Simulation summary

* junction between β-Al0.25Ga1.75O3 and β-AlIn0.25Ga0.75O3, pseudomorphic on β-Al0.25Ga1.75O3(−201): a dielectric-dependent hybrid + spin-orbit coupling CBO (β-AlIn0.25Ga0.75O3 − β-Al0.25Ga1.75O3) 0.449 eV, theoretical energy gap of β-Al0.25Ga1.75O3 5.306 eV, theoretical energy gap of β-AlIn0.25Ga0.75O3 5.776 eV
* Ge(111) contacted by CuZn: r2SCAN with HSE06 band edges (remark: this method failed its lab check) electron injection barrier 0.47 eV, hole injection barrier 0.18 eV
* Rh(111) on PdSi(111) (MnP structure): r2SCAN+rVV10 interface spacing 1.72 angstrom
* crystalline Nb3TiC4 gate on a-HfO2, with 7 interfacial O atoms per nm²: r²SCAN (remark: a learned potential made the glass) vacuum work function of the electrode cleaved from the insulator 5.440 eV
* Zn-for-Ga/In substitution at the TiN(001)/In0.5Ga0.5As(001) heterointerface, 1.44×10¹⁴ atoms/cm²: r²SCAN (remark: an idealized interface; this method failed its lab check on Si and Ge) dopant energy at the interface relative to that in bulk In0.5Ga0.5As -0.33 eV
* crystalline W3Zn gate on a-Al2O3, with 2 interfacial O atoms per nm²: r2SCAN with HSE06 band edges (remark: a learned potential made the glass; doubtful) hole injection barrier 4.259 eV
* Ti6O(10-10) on a Ti5Se4(100) substrate: r2SCAN+rVV10 W_sep 2.16 J/m2, minimum interfacial distance 2.12 angstrom, contact potential difference -0.16 eV
* I4/mcm Pt3Ge(101) on Cmcm Ca3VN3(010): r2SCAN+rVV10 (remark: this method failed a lab check: work of separation) W_sep 1.95 J/m2
* junction between Al0.125Ga0.875Sb and GaSb, pseudomorphic on GaSb(001): HSE06 + spin-orbit coupling CBO (GaSb − Al0.125Ga0.875Sb) -0.069 eV, VBO (Al0.125Ga0.875Sb − GaSb) -0.058 eV, theoretical energy gap of Al0.125Ga0.875Sb 0.716 eV, theoretical energy gap of GaSb 0.589 eV
* CaZnF4(001) on a ZnGa2S4(100) substrate: r2SCAN+rVV10 W_sep 0.73 J/m2, minimum interfacial distance 1.83 angstrom, interfacial dipole energy -0.79 eV
* P4/mmm BaNb4O6(001) on P-4m2 AlGaAs2(100) [zincblende (110)]: r2SCAN+rVV10 (remark: this method failed a lab check: work of separation) W_sep 0.75 J/m2
* InGaP2(110) contacted by TiSi: r2SCAN with HSE06 band edges (remark: this method failed a lab check: a barrier's change between two contacts on one III–V crystal; this method failed a lab check: a barrier's change between two nitrides or other such compounds on Si or Ge) electron injection barrier 0.89 eV, hole injection barrier 0.84 eV